DFT results

4H-SiC, Mo substituting for Si (Mo_Si), 4H phase, silicon k position, q = +2, orientation-averaged, no scattering by free electrons or holes
functional: PBEsol (partly with r2SCAN force constants) + T-matrix and Boltzmann transport
remark: the same calculation in r2SCAN missed its lab check on dopants that give free carriers; the defect's scattering is probably a little low; from a small supercell, whose images affect the defect strongly
threshold defect concentration (10% decrease in lattice thermal conductivity κ_lat, 300 K): 1.6e+18 per cm³
threshold defect concentration (50% decrease in lattice thermal conductivity κ_lat, 300 K): 4e+19 per cm³

ZnInGaO4 (R3m), vacant O lattice site, ordered structure, O site coordinated by 1 Ga and 3 In, neutral charge state, directionally averaged
functional: HSE06 (partly with r2SCAN force constants) + T-matrix and Boltzmann transport
remark: the same calculation in r2SCAN missed its lab check; the real, disordered material conducts heat much less well; a lower structure may have been missed; this charge state may not be the stable one
threshold defect concentration (10% decrease in lattice thermal conductivity κ_lat, 300 K): 1.9e+19 per cm³
threshold defect concentration (50% decrease in lattice thermal conductivity κ_lat, 300 K): 4.5e+20 per cm³

alpha-Al2O3 (R-3c), Cu on Al's site, charge -2, Cu relaxed off the site, no free-carrier scattering, averaged over directions
functional: r2SCAN + T-matrix and Boltzmann transport
remark: this method missed its lab check on dopants that give free carriers; the defect's scattering is probably a little low; may not be converged in the phonon mesh
threshold defect concentration (10% decrease in lattice thermal conductivity κ_lat, 300 K): 2.2e+19 per cm³
threshold defect concentration (50% decrease in lattice thermal conductivity κ_lat, 300 K): 3.6e+20 per cm³

C (Fd-3m), Mg on C's site, charge +1, 3 unpaired electrons, no free-carrier scattering
functional: PBEsol (partly with r2SCAN force constants) + T-matrix and Boltzmann transport
remark: the same calculation in r2SCAN missed its lab check on dopants that give free carriers; leaves out scattering by the defect's spin or reorientation; from a small supercell, whose images affect the defect strongly
threshold defect concentration (10% decrease in lattice thermal conductivity κ_lat, 300 K): 1.6e+18 per cm³
threshold defect concentration (50% decrease in lattice thermal conductivity κ_lat, 300 K): 2.5e+19 per cm³

cubic BAs, Sn substituting for As (Sn_As), charge state -1, free-carrier scattering neglected
functional: r2SCAN + T-matrix and Boltzmann transport
remark: this method missed its lab check on dopants that give free carriers
threshold defect concentration (10% decrease in lattice thermal conductivity κ_lat, 300 K): 7.2e+17 per cm³
threshold defect concentration (50% decrease in lattice thermal conductivity κ_lat, 300 K): 7.9e+18 per cm³

wurtzite AlN (P63mc), Au substituting for Al (Au_Al), direction-averaged, defect charge -2, carrier-phonon scattering not included
functional: r2SCAN + T-matrix and Boltzmann transport
remark: this method missed its lab check on dopants that give free carriers; the defect's scattering is probably a little low; may not be converged in the phonon mesh; rough, as an atom is too loosely held to be harmonic
threshold defect concentration (10% decrease in lattice thermal conductivity κ_lat, 300 K): 2.8e+18 per cm³
threshold defect concentration (50% decrease in lattice thermal conductivity κ_lat, 300 K): 4.9e+19 per cm³

beta-Si3N4, Al substituting for Si (Al_Si), direction-averaged, defect charge -1, carrier-phonon scattering not included
functional: r2SCAN + T-matrix and Boltzmann transport
remark: this method missed its lab check on dopants that give free carriers; the defect's scattering is probably a little low; this method makes the pure crystal's conductivity far too high; a defect's relative effect may be much too large
threshold defect concentration (10% decrease in lattice thermal conductivity κ_lat, 300 K): 3.9e+19 per cm³
threshold defect concentration (50% decrease in lattice thermal conductivity κ_lat, 300 K): 6.8e+20 per cm³